According to r2SCAN with spin-orbit coupling, by independent particles and with the shift to HSE06's gap, chalcopyrite AgGaTe2 (gap: HSE06, wavelength: 589, thickness: 500) has a variation of the optical absorption onset with polarisation (SOC included) of 0.08 eV, an α at 589 nm with spin–orbit interaction of 10.16 per μm, an upper limit of solar power conversion efficiency (PCE) for a 500 nm film with SOC included of 28.6 % and an electronic part of the relative permittivity at the IPA level with spin-orbit effects of 9.32.